Calculated properties

r2SCAN predicts that W_Si at the Si core of the basal-plane 90° Shockley partial dislocation in carborundum in P63mc (4H polytype, Burgers vector 1/3⟨1-100⟩, line along ⟨11-20⟩, glide plane (0001), core structure: glide set, with the single-period reconstruction, one defect per 12.3 Å of line) (remark: not checked against measurements) has a (+1/0) transition level above the bulk valence band maximum for the defect at the dislocation core of 1.18 eV, a (0/-1) transition level above the bulk valence band maximum for the defect at the dislocation core of 1.70 eV, an ε(+2/+1) − E_VBM in the bulk of 0.76 eV and an ε(+1/0) − E_VBM in the bulk of 1.34 eV. r2SCAN predicts that As on Ga's site at the perfect screw dislocation in GaAs in F-43m (Burgers vector 1/2⟨110⟩, line along ⟨110⟩, core structure: glide set, reconstructed with a double period, one defect per 16.0 Å of line) (remark: not checked against measurements) has a (+2/+1) transition level above the bulk valence band maximum for the defect at the dislocation core of 0.26 eV, a (+1/0) transition level above the bulk valence band maximum for the defect at the dislocation core of 0.37 eV, a (0/-2) transition level above the bulk valence band maximum for the defect at the dislocation core of 0.67 eV, an ε(+2/+1) − E_VBM in the bulk of 0.22 eV and an ε(+1/0) − E_VBM in the bulk of 0.61 eV. r2SCAN predicts that Li interstitial at the P-core 30° Shockley partial dislocation in gallium monophosphide in F-43m (Burgers vector 1/6⟨112⟩, line along ⟨110⟩, glide plane (111), core structure: glide set, with its core atoms paired along the line, one defect per 15.4 Å of line) (remark: not checked against measurements; includes the potential of a charged line, which depends on the cell) has a (+1/-1) transition level above the bulk valence band maximum for the defect at the dislocation core of 0.41 eV. r2SCAN predicts that O substituting for P at the In core of a 30° Shockley partial in indium monophosphide in F-43m (Burgers vector 1/6⟨112⟩, line along ⟨110⟩, glide plane (111), core structure: glide set, with its core atoms paired along the line, one defect per 16.7 Å of line) (remark: not checked against measurements) has an ε(+1/0) − E_VBM in the bulk of 0.87 eV.